| Formula | Space group | Case | Theory | Remark | Result | experiment |
|---|---|---|---|---|---|---|
| monoclinic SnGe3Si2N8 | #6 | - | TPSS | - | calculated smallest direct gap 2.256 eV | - |
| LiInO2 | I41/amd | - | PET-OMAD-S (machine-learned potential) | - | lowest optical phonon at the zone centre (negative if imaginary) 137.5 cm⁻¹ | - |
| MoZr2Se6 | C2/m | - | DFT-LDA | not the ground state | net magnetic moment 0.00 μB/atom | - |
| cubic SrMgDySbO6 | #216 | - | GGA-PBE | - | formation energy -2.22 eV/atom | - |
| hexagonal CdTe | - | - | GGA-PBE | - | elastic constant C13 22.66 GPa; elastic constant C33 63.48 GPa; elastic constant C44 11.33 GPa; Poisson's ratio (Hill average) 0.333; longitudinal speed of sound in a polycrystal 3.105 km/s; transverse speed of sound in a polycrystal 1.554 km/s | CdTe (F-43m): Poisson's ratio 0.4; CdTe (zincblende, F-43m): longitudinal speed of sound 3.4 km/s (300 K), transverse speed of sound 1.7 km/s (300 K) |
| orthorhombic MnFePtCo5 | #47 | - | DFT-LDA | - | density of states within about 0.2 eV of the Fermi level 1.817 states/eV per atom; spin polarisation near the Fermi level 20.99 %; largest spin moment on one atom 2.468 μB | - |
| alpha-TiNBr | - | +1.5% equibiaxial strain in (001) | DFT-LDA | doubtful: the result may have an error that comes from the set-up or the analysis | mean electron effective mass 0.21 m_e | - |
| Zn3S2Te | P3m1 | - | Stillinger-Weber (force field) | - | volume 22.9 Å³/atom | - |